When Fe on Zn's site in CdZn4Se5 in I-4m2 (site 4e at 0 0 0.39) is calculated with r2SCAN with HSE06 band edges, the zero phonon line (electron capture at charge +1) is 1.36 eV, the relaxation energy (electron capture at charge +1) is 0.22 eV, the mean phonon energy (electron capture at charge +1) is 23 meV, the lower bound on the Huang Rhys factor (electron capture at charge +1) is 9.9, the classical barrier to nonradiative capture (electron capture at charge +1) is 1.42 eV and the emission peak if radiative (electron capture at charge +1) is 1.13 eV.